Computed values

We ran r2SCAN+rVV10 on atomic Ge on a single PtSe2 sheet (1T polytype, isolated adatom) (remark: the program warned about an electronic state) and found that its nearest-neighbor Se distance at the saddle point of the minimum-barrier hop is 2.55 Å, its height above the topmost atom of the clean surface at the saddle point of the lowest-barrier hop is 1.81 Å, its Bader charge in the transition state (TS) of the easiest hop is 0.50 e and its adatom local spin magnetic moment, magnitude, by Hirshfeld analysis at the saddle of the minimum-barrier hop is 0.23 μ_B.